Task: estimate the DD-RSH-CAM result for interstitial Cd in Cd3BeTe4 in I-42m (remark: further charges may be stable).
Answer: transition level ε(+2/+1) measured from the VBM 1.35 eV, transition level ε(+2/+1) measured down from the CBM 1.07 eV, transition level ε(+1/0) measured from the VBM 1.55 eV and transition level ε(+1/0) measured down from the CBM 0.87 eV